DFT results

c-Si, substitutional F (FSi), charge +1, F relaxed off the site by r²SCAN → distance from F to Si (the nearest Si among the neighbors of F and of its starting site) 1.65 Å, distance from F to Si (the 2nd to 4th nearest Si among the neighbors of F and of its starting site) 2.90 Å